| compound | symmetry | theory | largest atom-resolved magnetic moment [Bohr magnetons] | spontaneous magnetization [T] | energetic preference for ferromagnetism over the lowest-lying alternative ordering [meV per magnetic atom] |
|---|---|---|---|---|---|
| Sr2CoTcO6 | No. 2 | r2SCAN+U | 2.62 | 0.00 | -5.8 |